Computed values

| formula | space group | functional | result |
|---|---|---|---|
| MgPbRb₂F₆ | Fm-3m | r²SCAN with spin–orbit coupling | valence spin splitting 0.00 meV; valence spin splitting coefficient α 0.00 eV Å; conduction spin splitting 0.00 meV; conduction spin splitting coefficient α 0.00 eV Å |
| C₁₂H₂₄Br₂CaN₆O₇ | C2 | r²SCAN with spin–orbit coupling | valence spin splitting 0.00 meV; conduction spin splitting 1 meV |
| CeNa₂Cs₃Br₉ | P-3m1 | r²SCAN with spin–orbit coupling | valence spin splitting 0.00 meV; valence spin splitting coefficient α 0.00 eV Å; conduction spin splitting 0.00 meV; conduction spin splitting coefficient α 0.00 eV Å |
| Tl5I4Br | Immm | r²SCAN with spin–orbit coupling | valence spin splitting 0.00 meV; valence spin splitting coefficient α 0.00 eV Å; conduction spin splitting 0.00 meV; conduction spin splitting coefficient α 0.00 eV Å |